First-principles data

Al2MoO5 (No. 12) was studied in r²SCAN, where its volume equals 11 Å³/atom.

PtSi3 (No. 166) was studied in r²SCAN, where its volume equals 18 Å³/atom.

Within r²SCAN, Mn3Ni2Be20Al5 (C2) is found to have a volume of 9 Å³/atom.

Within r²SCAN, LaGaO2 (No. 62) is found to have a volume of 17 Å³/atom.

Within r²SCAN, NaSmS2 (No. 166) is found to have a volume of 24 Å³/atom.

ScBi3As4 (No. 123) was studied in r2SCAN+rVV10, where its volume equals 24 Å³/atom.

Au2RuO6 (No. 11) was studied in r²SCAN, where its volume equals 17 Å³/atom.

PdCu2Sb2 (P63/mmc) was studied in GGA-PBEsol, where its volume equals 18 Å³/atom.

In3SnGeSbAs2 (No. 160) was studied in r²SCAN, where its volume equals 30 Å³/atom.

Within r2SCAN+rVV10, Cu3VO6 (P-1) is found to have a volume of 10 Å³/atom.

SiP2N4S (No. 9) was studied in r2SCAN+rVV10, where its volume equals 12 Å³/atom.

LaHfO (No. 57) was studied in r²SCAN, where its volume equals 20 Å³/atom.

NiB3 (C2/m) was studied in r²SCAN, where its volume equals 8 Å³/atom.

Within r²SCAN, IrAl2 (Fm-3m) is found to have a volume of 17 Å³/atom.

Sc2Ta3Ir5 (No. 11) was studied in r²SCAN, where its volume equals 16 Å³/atom.

Within r2SCAN+rVV10, BeSi2Sb2 (No. 141) is found to have a volume of 23 Å³/atom.

Within r²SCAN, AlTiTaN4 (No. 62) is found to have a volume of 10 Å³/atom.

Within r2SCAN+U, CuFeO3 (No. 194) is found to have a volume of 10 Å³/atom.

La3Nb2Ge2 (No. 129) was studied in r²SCAN, where its volume equals 26 Å³/atom.

NaHgAs (No. 62) was studied in r2SCAN+rVV10, where its volume equals 23 Å³/atom.

NiCoIr2O6 (Pmmm) was studied in r2SCAN+U, where its volume equals 10 Å³/atom.

Zr3PtB3 (No. 63) was studied in r²SCAN, where its volume equals 14 Å³/atom.

Within r2SCAN+rVV10, Pd2SnRuTe6 (No. 10) is found to have a volume of 25 Å³/atom.

Within r2SCAN+U, Cu4MnTiO6 (Cm) is found to have a volume of 12 Å³/atom.

BaZrO2 (P4mm) was studied in r²SCAN, where its volume equals 20 Å³/atom.

Cu4(SO4)Se (No. 85) was studied in r2SCAN+rVV10, where its volume equals 15 Å³/atom.

Within revTPSS, Fe3C-type Pd3Si is found to have a volume of 14 Å³/atom.

Within r2SCAN+rVV10, titanium sesquisulfide (Ti2S3) (No. 60) (nonmagnetic calculation) is found to have a volume of 18 Å³/atom.

Within r²SCAN, ZrCoPd2 (No. 7) is found to have a volume of 15 Å³/atom.

Within r²SCAN, Ti2Ru2Si (P-3m1) is found to have a volume of 14 Å³/atom.

Within r2SCAN+rVV10, NbSn2Bi (No. 2) is found to have a volume of 25 Å³/atom.

Zn2Ti2O5 (No. 12) was studied in r2SCAN+U, where its volume equals 12 Å³/atom.